Computed values

[DFT-HSE06] Br3NSe2 (space group Fmm2): calculated band gap = 1.57 eV
[DFT-HSE06] AuTe2Cl (space group Cmcm): calculated band gap = 0.26 eV